Computed values

| Compound | Space group | Functional | Elastic tensor component C44 [GPa] | Isotropic Poisson ratio (VRH) | Polycrystalline longitudinal sound velocity [km s⁻¹] | Transverse acoustic velocity vT in polycrystalline form [km s⁻¹] | Debye temperature (elastic) [K] |
|---|---|---|---|---|---|---|---|
| cubic RhRuP | #216 | DFT-r2SCAN | 33.89 | 0.371 | 6.113 | 2.765 | 385.5 |